Simulation summary

tetragonal manganese gallium germanide MnGaGe (space group P4/nmm, #129), Li on the Ga site (Li_Ga), 1/8 substitution
functional: HSE06
substitutional energy: -0.31 eV

tetragonal VIr6Rh intermetallic (space group P4/mmm, #123), Nb on the vanadium site (Nb_V), 1/4 substitution
functional: r²SCAN+SOC
remark: doubtful: it includes the strain energy of another functional's geometry
substitutional energy: -0.20 eV

rhombohedral Al6BP7 (space group R3m, #160), As on the P site (As_P) (site 4 of 7), 1/21 substitution
functional: r²SCAN+D3(BJ)
substitutional energy: 0.37 eV

MgZnSn2As4 (space group I-4), Ga substituting for Sn (site 1 of 2), 1 in 10
functional: r2SCAN
substitutional energy: 0.16 eV

tetragonal lanthanum platinum germanide La8PtGe5 (space group I-4, #82), Sb on the Ge site (Sb_Ge) (site 2 of 2), 1/10 substitution
functional: SCAN+rVV10
remark: doubtful: it includes the strain energy of another functional's geometry
substitutional energy: -0.77 eV

Ru3CuAl4 (space group Pmmm), Ga substituting for Al (next to 6 Al and 8 Ru), 1 in 16
functional: HSE06
substitutional energy: 0.84 eV

monoclinic scandium copper selenide Sc2CuSe (space group P2_1/m, #11), N on the Se site (N_Se), 1/8 substitution
functional: SevenNet-0 (machine-learned potential)
substitutional energy: -0.19 eV

monoclinic Ge3AsP2 (space group C2/m, #12), Sb on the Ge site (Sb_Ge) (next to 1 Ge and 3 P), 1/18 substitution
functional: SCAN+rVV10
remark: doubtful: it includes the strain energy of another functional's geometry
substitutional energy: 1.42 eV

FeCo2PtNi4 (space group Pmmm), Zn substituting for Fe, 1 in 4
functional: r2SCAN
remark: doubtful: it includes the strain energy of another functional's geometry
substitutional energy: 0.35 eV

CaNi2O5 (space group Pmmn), Cu substituting for Ni, 1 in 8
functional: r²SCAN+rVV10
remark: doubtful: it includes the strain energy of another functional's geometry
substitutional energy: 1.11 eV

tetrataenite (NiFe), Ge on the Fe site (Ge_Fe), 1/16 substitution
functional: r²SCAN+rVV10
remark: doubtful: it includes the strain energy of another functional's geometry
substitutional energy: -0.20 eV

monoclinic Cd3Hg3S2Te4 (space group Pm, #6), Cl on the Te site (Cl_Te) (site 2 of 4), 1/8 substitution
functional: vdW-DF3-opt2
substitutional energy: -0.64 eV

orthorhombic francium gold bromide Fr5AuBr4 (space group Fmmm, #69), Se on the Br site (Se_Br) (site 2 of 2), 1/12 substitution
functional: r²SCAN+D4
remark: doubtful: it includes the strain energy of another functional's geometry
substitutional energy: 3.08 eV

β-MgMoO4 (space group C2/m, #12), Au on the Mg site (Au_Mg) (site 2 of 2), 1/4 substitution
functional: BLYP
remark: doubtful: it includes the strain energy of another functional's geometry
substitutional energy: 7.84 eV

tetragonal HfPd6Al intermetallic (space group P4/mmm, #123), Ta on the Hf site (Ta_Hf), 1/4 substitution
functional: r²SCAN+D3(BJ)-ATM
substitutional energy: 1.31 eV

tetragonal silver copper titanium sulfide Ag2Cu2TiS4 (space group I-42m, #121), Al on the Ti site (Al_Ti), 1/4 substitution
functional: PBEsol
remark: doubtful
substitutional energy: 2.58 eV

tetragonal Ir3Rh2 intermetallic (space group I4/mmm, #139), Co on the Rh site (Co_Rh), 1/10 substitution
functional: MACE-MPA-0 (machine-learned potential)
substitutional energy: 0.23 eV

monoclinic In2Ga4P5Sb (space group Cm, #8), Sn on the Ga site (Sn_Ga) (site 4 of 4), 1/12 substitution
functional: PBEsol
substitutional energy: 1.34 eV

LaAuGa2 (space group R-3m), In substituting for Ga, 1 in 16
functional: HSE06
substitutional energy: 0.40 eV

MAX-phase Ta2GaC, S on the C site (S_C), 1/8 substitution
functional: r2SCAN
remark: doubtful
substitutional energy: 2.56 eV

rhombohedral In8GaSn6 intermetallic (space group R-3, #148), Si on the In site (Si_In) (13-fold site), 1/16 substitution
functional: HSE06
substitutional energy: 0.92 eV

Sc5Se4 (space group I4/m), Br substituting for Se, 1 in 12
functional: BEEF-vdW
remark: doubtful: it includes the strain energy of another functional's geometry
substitutional energy: 1.27 eV

tetragonal SrTiPt2Al intermetallic (space group I-4m2, #119), Hg on the Al site (Hg_Al), 1/5 substitution
functional: OFR2
remark: doubtful: it includes the strain energy of another functional's geometry
substitutional energy: 1.30 eV

rhombohedral MgNi4Ga3 intermetallic (space group R-3m, #166), Al on the Ga site (Al_Ga) (8-fold site), 1/12 substitution
functional: optPBE-vdW
substitutional energy: -0.59 eV

rhombohedral Nb2Zn3Ga intermetallic (space group R-3m, #166), Sc on the Nb site (Sc_Nb), 1/8 substitution
functional: rVV10
substitutional energy: -0.23 eV

trigonal LaInAl intermetallic (space group P31m, #157), Sn on the In site (Sn_In), 1/9 substitution
functional: MACE-MPA-0 (machine-learned potential)
substitutional energy: -0.29 eV

hexagonal BaCu2Al3 intermetallic (space group P6/mmm, #191), Ni on the Cu site (Ni_Cu), 1/12 substitution
functional: PBEsol
substitutional energy: -0.23 eV

monoclinic Hf4RhPd3 intermetallic (space group Pm, #6), Ni on the Pd site (Ni_Pd) (site 2 of 3), 1/12 substitution
functional: PET-OMat-S (machine-learned potential)
substitutional energy: 0.44 eV

trigonal Pb2Sn4Se5Te (space group P3m1, #156), Au on the Sn site (Au_Sn) (site 2 of 4), 1/12 substitution
functional: r2SCAN
remark: doubtful: the cells may differ in a second way, such as a distortion that only some of them made, so their differences needn't come from the stated change
substitutional energy: 1.15 eV

monoclinic PbSnSSe (space group Cm, #8), P on the Se site (P_Se) (next to 2 Pb and 3 Sn), 1/6 substitution
functional: rVV10
substitutional energy: 1.66 eV

brownmillerite Ba2In2O5, Ti on the In site (Ti_In) (4-fold site), 1/8 substitution
functional: vdW-DF2
remark: doubtful: it includes the strain energy of another functional's geometry
substitutional energy: -5.51 eV

tetragonal titanium selenide Ti5Se4 (space group I4/m, #87), Li on the Ti site (Li_Ti) (12-fold site), 1/15 substitution
functional: r2SCAN
substitutional energy: 0.49 eV